Computed values

Si44N62H26 supercell representing amorphous SiN:H with 20 at% H, one He atom, in one cell's bottleneck window, ringed by 6 silicon and 6 nitrogen atoms, centered 1.3 Å from the nearest atom of the unperturbed matrix, closest approach 1.67 Å between helium and hydrogen / transition-state theory on r²SCAN+rVV10 (remark: not checked against measurements; the glass is a bond-switching model; uncertain by an order of magnitude or more; a real film may be far more permeable) / base-10 logarithm of the gas permeability of that cell in mol/(m·s·Pa) at 25 °C in the dilute limit: -33.3 / base-10 logarithm of the gas permeability of that cell in mol/(m·s·Pa) at 200 °C in the dilute limit: -25.9 / base-10 logarithm of the gas permeability of that cell in mol/(m·s·Pa) at 400 °C in the dilute limit: -22.1
phosphosilicate glass (P/Si molar ratio 0.125, simulated as Si32P4O74), one HCl molecule, at the migration bottleneck of one glass model, inside a ring with 8 Si and 8 O members, centred 2.17 Å from the nearest atom before gas insertion, tightest contact 2.29 Å from guest H to host O / transition-state theory on r²SCAN+rVV10 (remark: not checked against measurements; the glass is a bond-switching model; for the intact gas, which may also react with the glass; uncertain by an order of magnitude or more; a real film may be far more permeable) / base-10 logarithm of the gas permeability of that cell in mol/(m·s·Pa) at 200 °C in the dilute limit: -27.5 / base-10 logarithm of the gas permeability of that cell in mol/(m·s·Pa) at 400 °C in the dilute limit: -23.9 / base-10 logarithm of the gas permeability of that cell in mol/(m·s·Pa) at 900 °C in the dilute limit: -20.1
a-Si2N2O, one H2O molecule, single-cell bottleneck in a ring containing 7 silicon, 6 nitrogen and 1 oxygen atoms, center-to-nearest-atom distance 0.96 Å in the pristine glass, closest approach 1.38 Å between H and O / transition-state theory on r²SCAN+rVV10 (remark: not checked against measurements; a learned potential made the glass; for the intact gas, which may also react with the glass; uncertain by an order of magnitude or more; a real film may be far more permeable) / base-10 logarithm of the gas permeability of that cell in mol/(m·s·Pa) at 200 °C in the dilute limit: -46.0 / base-10 logarithm of the gas permeability of that cell in mol/(m·s·Pa) at 400 °C in the dilute limit: -37.2 / base-10 logarithm of the gas permeability of that cell in mol/(m·s·Pa) at 900 °C in the dilute limit: -28.3
a-SiO2, one He atom, at the migration bottleneck of one glass model, inside a ring with 9 Si and 9 O members, centred 2.24 Å from the nearest atom before gas insertion, tightest contact 2.34 Å from guest He to host O / transition-state theory on r²SCAN+rVV10 (remark: not checked against measurements; a learned potential made the glass; uncertain by an order of magnitude or more) / base-10 logarithm of the gas permeability of that cell in mol/(m·s·Pa) at 25 °C in the dilute limit: -16.8 / base-10 logarithm of the gas permeability of that cell in mol/(m·s·Pa) at 200 °C in the dilute limit: -15.4 / base-10 logarithm of the gas permeability of that cell in mol/(m·s·Pa) at 400 °C in the dilute limit: -14.7 / base-10 logarithm of the gas permeability of that cell in mol/(m·s·Pa) at 900 °C in the dilute limit: -13.9